InGaAlN₃ (Cm) / GGA-PBE (remark: doubtful) / hole eff. mass (directional harmonic avg.): 0.372 m0
MnSbS₃ (R3̄), biaxially strained by -0.8% in the (0001) plane / rVV10 / hole eff. mass (directional harmonic avg.): 1.183 m0 / largest atomic spin magnetic moment: 2.494 μ_B / total energy per atom referenced to zero strain: 1.166 meV/atom / average in-plane normal stress (+ tensile, − compressive): -1.127 GPa
La2YAlO6 (Pm) / GGA-PBE (remark: doubtful) / hole eff. mass (directional harmonic avg.): 2.529 m0
SiGe5N8 (Pm) / DFT-LDA (remark: doubtful) / hole eff. mass (directional harmonic avg.): 7.893 m0
SiO₂ (P6₂22) / rSCAN (remark: doubtful) / hole eff. mass (directional harmonic avg.): 2.774 m0
tetragonal ZnF₂, under uniaxial strain of +3% in the [001] direction, other dimensions fixed / PBE+D3 (remark: doubtful) / hole eff. mass (directional harmonic avg.): 3.619 m0
ScGe₂SbS₅ (P3m1) / r2SCAN+rVV10 / hole eff. mass (directional harmonic avg.): 1.176 m0
Mg₄SnSiO₈ (F4̄3m) / PBEsol+U (remark: doubtful) / hole eff. mass (directional harmonic avg.): 3.397 m0
Al₃PAs₂ (P3m1), shear strain of +3% between the [112̄0] and [0001] directions / PBE+D3 / hole eff. mass (directional harmonic avg.): 0.276 m0
W₂MoO₉ (P3̄m1), biaxially strained by +3% in the (0001) plane, cell otherwise fixed / GGA-PBE (remark: doubtful: the gap is so narrow that the bands may be inverted) / hole eff. mass (directional harmonic avg.): 1.833 m0
Pb₂HfTiO₆ (Imm2) / GGA-PBEsol / hole eff. mass (directional harmonic avg.): 0.493 m0
Cs₂Tl₂Br₃Cl₃ (Fmm2), uniaxial strain ε = +0.8% along [010] / r²SCAN (remark: doubtful) / hole eff. mass (directional harmonic avg.): 0.559 m0
Zn₂Sn₂P₃As (C2) / GGA-PBEsol / hole eff. mass (directional harmonic avg.): 0.137 m0
Li₂NbBiO₆ (R3) / GGA-PBEsol (remark: doubtful) / hole eff. mass (directional harmonic avg.): 2.495 m0
InGaSc2N4 (R3m), +3% biaxial strain in the (0001) plane, other dimensions held / GGA-PBE / hole eff. mass (directional harmonic avg.): 0.506 m0 / total energy per atom referenced to zero strain: 24.04 meV/atom / average in-plane normal stress (+ tensile, − compressive): 8.604 GPa
HfTiSi₂O₈ (Pmmm) / GLLB-SC / hole eff. mass (directional harmonic avg.): 2.416 m0